Calculated properties

Compound, Space group, Theory, Result
C22H10O4, P-1, r²SCAN+rVV10, hole band mass in a direction inclined at 15° to [100] 6.3 m₀; hole effective mass at 16 degrees from the direction perpendicular to the ab plane 11 m₀; m_h* (5° from b*) 36 m₀
SrHBr, P4/nmm, DFT-r2SCAN, valence-band hole effective mass within the ab plane 1.9 m₀; c-axis hole effective mass 0.47 m₀
CsMnPO3F3, P2_1, r²SCAN+U, m_h* along a 4.3 m₀; hole effective mass along b 26 m₀; effective mass of holes along c* 37 m₀
Rb2LiInP2, Ibam, r²SCAN+rVV10, m_h* along a 0.52 m₀; c-axis hole effective mass 0.83 m₀; hole effective mass along b 5.2 m₀